Calculated properties

Formula	System	Method	Remark	Result
amorphous In-Ga oxide (In:Ga = 2:1)	O atom (bonded to 2 In and 1 Ga; 3.37 Å from the defect) at an O vacancy holding one H (charge -1; as H on metal; the missing O was bonded to 2 In and 1 Ga; nearest metals In at 1.4 Å, In at 1.9 Å, Ga at 2.2 Å, In at 3.4 Å and In at 3.4 Å)	DFT (r2SCAN)	not checked against measurements; a learned potential made the glass; metals trap two of the electrons, and in HSE06 such forms are almost never as stable as charge +1; without the cell's charged background, about 0.2 eV higher per unit of positive charge; with the core hole its sign may differ	initial-state contribution to the O 1s binding energy shift from the average over O atoms in the defect-free film -0.30 eV; ΔEB(O 1s, initial state) with respect to the same site in the defect-free cell -0.16 eV
hydrogen-passivated (2×1) reconstruction of the silicon (001) surface, outside the reaction site	reaction Ga(CH3)3(g) → Ga(CH3)2* + CH3* (dissociative adsorption) at the two atoms of one dimer (bare Ge and bare Ge), surface cell area 2.36 nm²	r2SCAN+rVV10	this method missed its lab check on barriers; no saddle was found; the barrier from the intact adsorbed state is unknown	Ea from the start of the path 0.00 eV
wurtzite AlN alloyed with Sc at 41.7% of the cation sites	(0001)-oriented film at -3% biaxial strain, single Al28Sc20N48 special quasirandom structure, monodomain	r2SCAN+rVV10	not checked against measurements	stiffness coefficient C11 318 GPa; stiffness coefficient C12 164 GPa; stiffness coefficient C13 142 GPa; stiffness coefficient C33 259 GPa; stiffness coefficient C44 76 GPa
the gas-phase dissociative ionization e⁻ + Ru(Me-amd)2(CO)2 → Ru(Me-amd)(CO)2 + Me-amd⁺ (rearranged) + 2 e⁻	Me-amd: N,N'-dimethylacetamidinato	ωB97M-V//ωB97X-D3(BJ)	not checked against measurements	0 K thermochemical limit for the reaction 11.26 eV